Simulation summary

crystal; space group; theory; transition temperature Tc calculated with μ* set to 0.10 [K]; transition temperature Tc calculated with μ* set to 0.16 [K]
MgPt5As (magnesium platinum arsenide); No. 123; r2SCAN meta-GGA; 0.00; 0.00
tetragonal Nb3Si; -; DFT (PBEsol); 0.74; 0.00
Pt2PdIn; P4/mmm; PBEsol + spin-orbit coupling; 0.11; 0.00
intermetallic Zr2Pd3Cu; No. 99; r2SCAN meta-GGA; 0.00; 0.00
MgPdPt4Sb (magnesium palladium platinum antimonide); No. 123; r2SCAN meta-GGA; 0.00; 0.00
Y2Ga2Te (yttrium gallium telluride); No. 166; PBEsol + spin-orbit coupling; 0.00; 0.00
Ba2NiSi3 (barium nickel silicide); No. 189; r2SCAN meta-GGA; 0.39; 0.00
Zr2Sb (zirconium antimonide); No. 139; PBEsol + spin-orbit coupling; 2.6; 0.93
Sc2Ti2N3 (scandium titanium nitride); No. 12; r2SCAN meta-GGA; 0.60; 0.00
intermetallic ZrNi4Zn; No. 216; r2SCAN meta-GGA; 0.00; 0.00
Sc3As2Te; I4/mmm; PBEsol + spin-orbit coupling; 0.00; 0.00
Zr3NiRhPdAl3; No. 174; r2SCAN meta-GGA; 0.00; 0.00
CrB-type SrGe; -; r2SCAN meta-GGA; 0.00; 0.00
Pt5TlSi (platinum thallium silicide); No. 123; r2SCAN meta-GGA; 0.15; 0.00
ScTe; P63/mmc; r2SCAN meta-GGA; 0.38; 0.00
intermetallic PtZn3; No. 139; PBEsol + spin-orbit coupling; 0.19; 0.00
intermetallic Zr5AlSn3; No. 193; PBEsol + spin-orbit coupling; 0.90; 0.17
Zr5CuBi3; P63/mcm; PBEsol + spin-orbit coupling; 0.00; 0.00
ZrAl3-type MgPd3; -; r2SCAN meta-GGA; 0.26; 0.00
BaCuIn2Sn; I4mm; r2SCAN meta-GGA; 0.37; 0.00
BiNiSe (bismuth nickel selenide); No. 198; r2SCAN meta-GGA; 0.00; 0.00
intermetallic NbRh3Ga2; No. 123; r2SCAN meta-GGA; 0.28; 0.00
V2C (vanadium carbide); No. 164; r2SCAN meta-GGA; 0.00; 0.00
intermetallic Y3Rh2AgIn3; No. 189; r2SCAN meta-GGA; 0.80; 0.16